Computed values

According to r2SCAN, trigonal TlRhMo2O8 (P-3m1) has a Tl 6s electron count per atom (filled states) of 1.9, an occupied Tl 6s band centre relative to the VBM of -3.04 eV, a Tl 6p electron count per atom (filled states) of 0.4, an occupied Tl 6p band centre relative to the VBM of -3.83 eV, a Rh 4d electron count per atom (filled states) of 7.1 and an occupied Rh 4d band centre relative to the VBM of -2.49 eV.
At the r2SCAN shifted to the HSE06 gap level, monoclinic Na3AuIn3O8 (C2/m) shows a long-wavelength refractive index of 2.08, a high-frequency relative permittivity of 4.34, a n at 589 nm of 2.58, a long-wavelength birefringence of 0.307, a birefringence Δn at 589 nm of 1.158 and a direct absorption edge (α = 1 μm⁻¹) of 2.11 eV.
According to r2SCAN, tetragonal Nb2WFe5B2 (P4/mbm) has a mean atoms-in-molecules (AIM) basin volume for Nb of 12.7 Å3, a mean atoms-in-molecules (AIM) basin volume for W of 15.3 Å3, a mean atoms-in-molecules (AIM) basin volume for Fe of 11.2 Å3 and a mean atoms-in-molecules (AIM) basin volume for B of 8.5 Å3.
At the r2SCAN+rVV10 level, monoclinic Rb3PaPu2Se6 (C2/m) shows a Rb 4p electron count per atom (filled states) of 6.0, a centroid of the occupied Rb 4p PDOS (E_F = 0) of -12.54 eV, a Pa 6d electron count per atom (filled states) of 2.4, a Pa 5f electron count per atom (filled states) of 1.8, a centroid of the occupied Pa 5f PDOS (E_F = 0) of -1.39 eV and a Pu 6d electron count per atom (filled states) of 1.8.
At the r2SCAN+U shifted to the HSE06 gap level, orthorhombic TiVO4 (Cmmm) shows a long-wavelength refractive index of 2.50, a high-frequency relative permittivity of 6.26, a n at 589 nm of 2.65, a long-wavelength birefringence of 0.105, a birefringence Δn at 589 nm of 0.116 and a direct absorption edge (α = 1 μm⁻¹) of 2.70 eV.
According to r2SCAN+rVV10, triclinic C22H12Cl2N2O (P-1) has a distance between the nearest carbon and hydrogen atoms of 1.08 Å, a distance between the nearest carbon and nitrogen atoms of 1.16 Å, a distance between the nearest carbon and oxygen atoms of 1.23 Å, a shortest C–C bond length of 1.36 Å and a distance between the nearest carbon and chlorine atoms of 1.74 Å.
At the r2SCAN level, tetragonal K2ScSi4O10F (I4/m) shows a bulk modulus K of 76 GPa.
At the r2SCAN level, tetragonal BaRh4As2 (P42/mnm) shows a 450 nm reflectance of 54 %, a 550 nm reflectance of 62 %, a 633 nm reflectance of 63 % and a 650 nm reflectance of 63 %.
According to r2SCAN, orthorhombic LiPd4P2 (Cmmm) has a mean atoms-in-molecules (AIM) basin volume for Li of 3.9 Å3, a mean atoms-in-molecules (AIM) basin volume for Pd of 17.9 Å3 and a mean atoms-in-molecules (AIM) basin volume for P of 15.7 Å3.
According to r2SCAN, triclinic Zr2ON2 (P1) has a single-crystal elastic constant C24 of -0.1 GPa, a single-crystal elastic constant C25 of 0.8 GPa, a single-crystal elastic constant C26 of -6.4 GPa, a single-crystal elastic constant C34 of -0.8 GPa, a single-crystal elastic constant C35 of -0.6 GPa and a single-crystal elastic constant C36 of 5.7 GPa.
At the r2SCAN+U level, orthorhombic BiCr2GeO8 (Cmmm) shows a magnitude of the Cr quadrupole coupling constant of 9.25 MHz, a highest Cr NQR frequency of 4.96 MHz, a V_zz(Ge) of 3.73 ×10²¹ V/m², a η_Q(Ge) of 0.49, a magnitude of the Ge quadrupole coupling constant of 17.7 MHz and a highest Ge NQR frequency of 2.89 MHz.
At the r2SCAN level, Sr3Au2Zn2P4 (P-3m1) shows a fraction of incident sunlight absorbed by an opaque specimen of 66 %, a VLT (10 nm film) of 36 %, a width of the hyperbolic region of 0.00 eV and an average interband ε₂ between 800 and 2500 nm of 4.6.
At the r2SCAN level, rhombohedral Tl2U3TiO12 (R-3m) shows an average volume per atom of 17.8 Å³/atom.
At the r2SCAN level, tetragonal UFe2Si2 (I4/mmm) shows a formation energy of -0.42 eV per atom.
At the r2SCAN+rVV10 level, K6CoSe4 (P63mc) shows a maximum local spin magnetic moment μ_spin within a sphere of 2.42 Bohr magnetons, a splitting between spin-up and spin-down bands averaged over the top 1 eV of filled states of 0.001 eV, an avg. spin splitting (CBM to CBM + 1 eV) of 0.001 eV and an E(best non-AM order) − E(best AM order) of 0.1 meV per magnetic atom.
According to r2SCAN, tetragonal LaBiO4 (I41/a) has a distance between the nearest bismuth and oxygen atoms of 2.02 Å and a distance between the nearest lanthanum and oxygen atoms of 2.48 Å.